With PBEsol, we obtain for CdHgZr₂S₆ (space group R32, #155) (remark: doubtful: the cell and its end members may not have kept one structure) an energy of mixing from HgZrS3 and CdZrS3 in the R-3c structure of 0.292 meV/atom.